Calculated properties

According to r2SCAN meta-GGA, Ba2Ag3Al5 (Ibam, orthorhombic) has a resistivity times mean free path along worst axis of 30.9 ×10⁻¹⁶ Ω m².
At the r2SCAN meta-GGA level, V2Mn (Cmcm, orthorhombic) shows a resistivity times mean free path along worst axis of 18.9 ×10⁻¹⁶ Ω m² and a spin polarisation of current of 20 %.
According to r2SCAN meta-GGA, PdAu2Sn6 (C2/m, monoclinic) has a resistivity times mean free path along worst axis of 23.6 ×10⁻¹⁶ Ω m².
According to r2SCAN meta-GGA, Ag6ZnGa (P-1) has a resistivity times mean free path along worst axis of 13.9 ×10⁻¹⁶ Ω m².